First-principles data

r²SCAN+rVV10 predicts that the tetragonal CuInSe2(110)/cubic LiI(110) interface has a work per unit area to separate the interface into two free surfaces of 0.57 J m-2, a minimum distance across the interface d_min of 2.62 Å and a potential step due to the interface dipole of 0.51 eV. r²SCAN+rVV10 predicts that the cubic GaAs(110)/tetragonal Si3Ge(112) [diamond structure (110)] interface has a reversible work per unit area to separate the interface into two free surfaces of 2.46 J m-2, a closest atomic contact across the interface of 2.37 Å and an interface dipole barrier of -0.23 eV. r²SCAN+rVV10 predicts that the C15 YRh2(100)/monoclinic HfZrO4(001) [ferroelectric hafnia (100)] interface (remark: this method failed a lab check: work of separation) has a work per unit area to separate the interface into two free surfaces of 2.35 J m-2. r²SCAN+rVV10 predicts that the cubic InSb(110)/monoclinic Sc2Si2O7(010) interface has a work per unit area to separate the interface into two free surfaces of 0.45 J m-2, a minimum distance across the interface d_min of 2.29 Å and a potential step due to the interface dipole of 1.12 eV. r²SCAN+rVV10 gives the tetragonal CuAlSe2(101)/tetragonal CuInS2(101) interface, coincidence cell 3 a reversible work per unit area to separate the interface into two free surfaces of 0.68 J m-2, a closest atomic contact across the interface of 2.21 Å and an interface dipole barrier of -0.45 eV. r²SCAN+rVV10 predicts that Rh(111) on LaAlO3(11−20) (rhombohedral perovskite structure) (remark: this method failed a lab check: a work of adhesion's change between two substrates) has a reversible work per unit area to separate the interface into two free surfaces of 1.44 J m-2, a metal–substrate work of adhesion W_a (not exceeding 2σ_metal) of 1.44 J m-2 and a wetting angle θ of 117 degrees. r²SCAN+rVV10 gives the trigonal Sb2Te(0001)/trigonal SrMg2N2(0001) interface (remark: this method failed a lab check: work of separation) a work per unit area to separate the interface into two free surfaces of 0.50 J m-2. r²SCAN+rVV10 predicts that the Pd(111)/Ti-terminated tetragonal perovskite-type PbTiO3(100) interface (remark: this method failed a lab check: a work of adhesion's change between two substrates) has a reversible work per unit area to separate the interface into two free surfaces of 1.36 J m-2, a metal–substrate work of adhesion W_a (not exceeding 2σ_metal) of 1.36 J m-2 and a wetting angle θ of 106 degrees. r²SCAN+rVV10 gives R-3m Bi2GeTe4(0001) on Fm-3m Ar(111) a work per unit area to separate the interface into two free surfaces of 0.12 J m-2, a minimum distance across the interface d_min of 3.95 Å and a potential step due to the interface dipole of 0.08 eV. r²SCAN+rVV10 predicts that the spinel ZnCr2O4(110)/mullite-type Bi2Al4O9(100) interface has a work per unit area to separate the interface into two free surfaces of 1.06 J m-2, a minimum distance across the interface d_min of 1.87 Å and a potential step due to the interface dipole of 0.35 eV. r²SCAN+rVV10 gives the CuAu(101)/rutile-type ZnF2(110) interface (remark: this method failed a lab check: a work of adhesion's change between two substrates) a reversible work per unit area to separate the interface into two free surfaces of 0.64 J m-2, a metal–substrate work of adhesion W_a (not exceeding 2σ_metal) of 0.64 J m-2 and a wetting angle θ of 123 degrees. r²SCAN+rVV10 predicts that the orthorhombic Si2N2O(110)/hexagonal AlN(11-20) interface has a work per unit area to separate the interface into two free surfaces of 3.41 J m-2, a minimum distance across the interface d_min of 1.72 Å and a potential step due to the interface dipole of 0.29 eV. r²SCAN+rVV10 predicts that the W(110)/MnP-type IrSi(010) interface has a reversible work per unit area to separate the interface into two free surfaces of 4.89 J m-2, a metal–substrate work of adhesion W_a (not exceeding 2σ_metal) of 4.89 J m-2, a wetting angle θ of 76 degrees and an interface spacing of 2.03 Å. r²SCAN+rVV10 predicts that the Cu(111)/rock salt-type ScN(001) interface (remark: this method failed its lab check) has a reversible work per unit area to separate the interface into two free surfaces of 1.59 J m-2, a metal–substrate work of adhesion W_a (not exceeding 2σ_metal) of 1.59 J m-2 and a wetting angle θ of 98 degrees. r²SCAN+rVV10 gives the bcc Nb(110)/NaCl-type HoAs(100) interface a work per unit area to separate the interface into two free surfaces of 2.27 J m-2, a minimum distance across the interface d_min of 2.67 Å and a ΔΦ (Nb relative to HoAs) of 0.70 eV. r²SCAN+rVV10 gives the orthorhombic Au2O3(010)/cubic AlSb(110) interface a work per unit area to separate the interface into two free surfaces of 2.94 J m-2, a minimum distance across the interface d_min of 1.71 Å and a potential step due to the interface dipole of 1.92 eV.